Y–O bond cleavage in YCl2(H2O)-OY(OH)2(H2O) (a cluster model of Y2O3) by H3PO4 in aqueous solution, 3 added explicit waters, c(etchant) = 1 mol/L, via initial addition of the new group to the metal / PBE0-D3(BJ)/SMD//B3LYP-D4 (remark: this method missed its lab check; includes the metal's uptake of water; the metal may hold too few waters; forms with a further bridge, which can be much lower, were left out) / Gibbs free energy of the third intermediate (bond intact, new non-water ligand on the metal) relative to the separated reactants at 25 °C -134.1 kJ/mol / ΔG_TS4 relative to the sum of the isolated reactants (Y-O scission, T = 25 °C) -124.0 kJ/mol